Simulation summary

| formula | space group | functional | density of states N(E) averaged over approximately EF ± 0.4 eV [states/eV per atom] |
|---|---|---|---|
| Ca2RhAgN | P4/mmm, tetragonal | SOGGA11 | 0.397 |